First-principles data

[HSE06] IrCoPtAl (P4mm), (110) surface, 5.9 Å film: calculated E_gap = 0.00 eV
[HSE06] RuPd2Ni3GeSi2 (Amm2): calculated E_gap = 0.00 eV
[WC] RuNi2Cu2(0001) surface (R-3m), 10.2 Å thick film: calculated E_gap = 0.00 eV
[HSE06] Au4Si, film with its surfaces parallel to the (110) planes, roughly 8 angstroms thick: calculated E_gap = 0.00 eV
[r2SCAN] Ba6Au3As2P (Immm): calculated E_gap = 0.85 eV
[vdW-DF3-opt2] Hf2PdCu2 (P4/mbm), (100) surface, 13.6 Å film: calculated E_gap = 0.00 eV
[HISS] K2NaRhF6 (Fm-3m): calculated E_gap = 5.92 eV
[HSE12s+SOC] ordered ZnS0.75Te0.25(11-20) surface (R3m), 9.8 Å thick film: calculated E_gap = 2.44 eV
[GAM] Cu2GeTe3 (Imm2): calculated E_gap = 0.00 eV
[PBEsol] LaYO2 (R-3m): calculated E_gap = 0.00 eV
[B3LYP] Si4As3NO2 (P1): calculated E_gap = 2.55 eV
[PBEsol] CoPdNi2 (P4/mmm): calculated E_gap = 0.00 eV